* Hf₃S₅Se [Cm]: rVV10 m_h* (harmonic average over directions) 0.636 m0, Voigt–Reuss–Hill shear modulus 24.82 GPa, Young's modulus (Voigt–Reuss–Hill average) 61.27 GPa, Poisson's ratio (Voigt–Reuss–Hill average) 0.234
* RbKAgP [P2₁/m]: r2SCAN+rVV10 (remark: doubtful) m_h* (harmonic average over directions) 2.345 m0
* Li₂HgSiSSe₃ [Cm]: r²SCAN (remark: doubtful) m_h* (harmonic average over directions) 1.073 m0
* YSO [Cmce]: r²SCAN m_h* (harmonic average over directions) 0.605 m0